BaTlSb [P63mc] | DFT-PBEsol | second-order elastic constant C13 24.56 GPa | second-order elastic constant C33 51.52 GPa | second-order elastic constant C44 23.19 GPa | Poisson's ratio (Voigt–Reuss–Hill average) 0.273 | isotropic aggregate VP 2.757 km s⁻¹ | transverse sound velocity vt of the polycrystalline aggregate 1.540 km s⁻¹
IrRh₂Pt [P4/mmm, no. 123] | DFT-PBEsol | second-order elastic constant C13 220.2 GPa | second-order elastic constant C33 483.3 GPa | second-order elastic constant C44 185.9 GPa | Poisson's ratio (Voigt–Reuss–Hill average) 0.272 | isotropic aggregate VP 5.542 km s⁻¹ | transverse sound velocity vt of the polycrystalline aggregate 3.100 km s⁻¹
YSc₃In₄N₈ [R3m, no. 160] | DFT-PBEsol | second-order elastic constant C13 97.62 GPa | second-order elastic constant C33 366.9 GPa | second-order elastic constant C44 106.2 GPa | Poisson's ratio (Voigt–Reuss–Hill average) 0.241
Mg2SeTe [R-3m] | DFT (LDA) | second-order elastic constant C13 35.22 GPa | second-order elastic constant C33 109.6 GPa | second-order elastic constant C44 44.23 GPa | Poisson's ratio (Voigt–Reuss–Hill average) 0.221 | isotropic aggregate VP 4.981 km s⁻¹ | transverse sound velocity vt of the polycrystalline aggregate 2.980 km s⁻¹
SrAc2S2H4 [I4/mmm] | DFT-PBEsol | second-order elastic constant C13 36.10 GPa | second-order elastic constant C33 75.60 GPa | second-order elastic constant C44 38.90 GPa | Poisson's ratio (Voigt–Reuss–Hill average) 0.233 | isotropic aggregate VP 4.337 km s⁻¹ | transverse sound velocity vt of the polycrystalline aggregate 2.560 km s⁻¹
Ti₂TaMn [P4/mmm, no. 123] | DFT-PBEsol | second-order elastic constant C13 126.1 GPa | second-order elastic constant C33 228.7 GPa | second-order elastic constant C44 32.12 GPa | Poisson's ratio (Voigt–Reuss–Hill average) 0.393 | isotropic aggregate VP 4.955 km s⁻¹ | transverse sound velocity vt of the polycrystalline aggregate 2.084 km s⁻¹
CrPt₂Ni [P4/mmm, no. 123] | DFT-PBEsol | second-order elastic constant C13 185.4 GPa | second-order elastic constant C33 354.7 GPa | second-order elastic constant C44 143.4 GPa | max. atomic spin moment ms 2.526 μ_B | Poisson's ratio (Voigt–Reuss–Hill average) 0.291
Fe₈Zn [I4/mmm, no. 139] | DFT-PBEsol | second-order elastic constant C13 129.3 GPa | second-order elastic constant C33 209.0 GPa | second-order elastic constant C44 120.6 GPa | max. atomic spin moment ms 2.212 μ_B | Poisson's ratio (Voigt–Reuss–Hill average) 0.294 | isotropic aggregate VP 5.678 km s⁻¹
YMnAu₄ [P4/mmm, no. 123] | DFT-PBEsol | second-order elastic constant C13 108.9 GPa | second-order elastic constant C33 194.8 GPa | second-order elastic constant C44 41.78 GPa | max. atomic spin moment ms 3.978 μ_B | Poisson's ratio (Voigt–Reuss–Hill average) 0.367
BaPdGe₂ [R-3m, no. 166] | DFT-PBEsol | second-order elastic constant C13 41.38 GPa | second-order elastic constant C33 87.93 GPa | second-order elastic constant C44 39.16 GPa | Poisson's ratio (Voigt–Reuss–Hill average) 0.335 | isotropic aggregate VP 3.830 km s⁻¹ | transverse sound velocity vt of the polycrystalline aggregate 1.907 km s⁻¹
RhMn₃Se₈ [P-3m1, no. 164] | rVV10 | second-order elastic constant C13 30.87 GPa | second-order elastic constant C33 49.21 GPa | second-order elastic constant C44 14.94 GPa | largest normal-mode wavenumber at the simulation cell's Brillouin-zone center 262.9 cm-1 | max. atomic spin moment ms 2.986 μ_B | Poisson's ratio (Voigt–Reuss–Hill average) 0.316
CoNi₃Cu₂ [P-3m1, no. 164] | DFT-PBEsol | second-order elastic constant C13 118.4 GPa | second-order elastic constant C33 374.3 GPa | second-order elastic constant C44 75.53 GPa | max. atomic spin moment ms 1.700 μ_B | Poisson's ratio (Voigt–Reuss–Hill average) 0.309 | isotropic aggregate VP 5.896 km s⁻¹